DFT results

HSE06 predicts that S-decorated O vacancy near the interface of amorphous HfO<sub>2</sub> on amorphous SiO<sub>2</sub> (0.3 Å into the amorphous HfO2 from interface 1) (remark: one site in one model; includes a wider rearrangement of the stack; this method missed its lab check) has an ε(+2/0) − E<sub>VBM</sub>, a-HfO<sub>2</sub> of 1.63 eV.